The (V_N–Li_Al) defect complex in 2H-aluminum nitride (charge -1, atom: N with 3 Al at 1.82 to 1.83 Å and 1 Li at 1.97 Å, 2.0 Å from the defect) was studied in r2SCAN (remark: the vacancy's electrons may be shared out unevenly), where its N Bader charge q (ground state) equals -2.35 e and its change in N Bader charge relative to the perfect crystal equals 0.05 e. Mg on Ga's site next to interstitial Be in wurtzite GaN [P63mc] (charge +1) was studied in r2SCAN, where its ⟨q_Bader⟩ over 2 N atoms at 1.5 Å from the defect centre equals -1.93 e, its net atomic charge from Bader analysis for one N atom 2.6 Å from the center of the defect equals -1.74 e, its net atomic charge from Bader analysis for one N atom 2.7 Å from the center of the defect equals -1.84 e, its ⟨q_Bader⟩ over 4 Ga atoms at 2.8 Å from the defect centre equals 1.58 e, its net atomic charge from Bader analysis for one N atom 2.8 Å from the center of the defect equals -1.74 e and its net atomic charge from Bader analysis for one N atom 3.0 Å from the center of the defect equals -1.61 e.